First-principles data

Al<sub>2</sub>Ru (No. 70) by r2SCAN => shear modulus 115 GPa, Young's modulus of elasticity 286 GPa